First-principles data

## orthorhombic Fe-Co-Ni compound Fe2CoNi (Pmmm, #47)
WC results
remark: doubtful: it includes the strain energy of another functional's geometry
formation energy from the elements: 0.0 eV/atom